1. CsH$_{4}$AlO$_{2}$F$_{4}$ (C2/c): HSE12 calculated widest gap near the Fermi level 9.160 eV, calculated gap between filled and empty levels 9.160 eV
2. TlLaSeTe (R3m): HSE06 calculated widest gap near the Fermi level 1.894 eV, calculated gap between filled and empty levels 1.894 eV
3. Hg$_{3}$BeTe$_{4}$ (Amm2): HSE06 calculated widest gap near the Fermi level 0.611 eV, calculated gap between filled and empty levels 0.611 eV
4. LiCN$_{4}$H$_{2}$O, point defect Si$_\text{C}$ in a sheet, 1 of 4 replaced: HSE06 calculated widest gap near the Fermi level 4.396 eV, calculated gap between filled and empty levels 4.396 eV
5. sphalerite zinc selenide, point defect Sn$_\text{Se}$, 1 of 16 replaced: r2SCAN+D3(BJ) calculated widest gap near the Fermi level 0.688 eV, calculated gap between filled and empty levels 0.000 eV; vs experiment: undoped ZnSe (F-43m): band gap 2.69 eV (bulk, UV-Vis absorption)
6. TaLa$_{3}$O$_{7}$ (P$\bar{1}$), point defect Cl$_\text{O}$ (site 6 of 7), 1 of 28 replaced: r2SCAN0 calculated widest gap near the Fermi level 3.784 eV, calculated gap between filled and empty levels 2.691 eV, net spin moment of the cell 1 μB, largest spin moment on one atom 0.363 μB; vs experiment: undoped TaLa3O7 (orthorhombic weberite, Cmcm): band gap 4.6 eV
7. Cu$_{2}$Sr$_{2}$SSeF$_{2}$ (P4mm): WC calculated widest gap near the Fermi level 1.446 eV, calculated gap between filled and empty levels 1.446 eV
8. ZnBeSe$_{2}$ (P$\bar{4}$m2): TASK calculated widest gap near the Fermi level 4.028 eV, calculated gap between filled and empty levels 4.028 eV
9. Zn$_{2}$CdTe$_{3}$ (Cc), point defect Hg$_\text{Cd}$, 1 of 6 replaced: PBEsol calculated widest gap near the Fermi level 0.887 eV, calculated gap between filled and empty levels 0.887 eV
10. ordered W$_{0.75}$Mo$_{0.25}$S$_{1.5}$Se$_{0.5}$ (P$\bar{6}$m2), point defect V$_\text{S}^{0}$ (site 3 of 3), 36-atom host supercell: HSE06 calculated widest gap near the Fermi level 0.360 eV, calculated gap between filled and empty levels 0.051 eV
11. yttrium(III) telluride (Fddd), point defect Sc$_\text{Y}$ (site 1 of 2), 1 of 16 replaced: HSE12s calculated widest gap near the Fermi level 1.238 eV, calculated gap between filled and empty levels 1.238 eV
12. ordered ZnS$_{0.625}$Se$_{0.375}$ (Pmm2), point defect Al$_\text{Zn}$ (site 4 of 5), 1 of 16 replaced: r2SCAN calculated widest gap near the Fermi level 1.893 eV, calculated gap between filled and empty levels 0.000 eV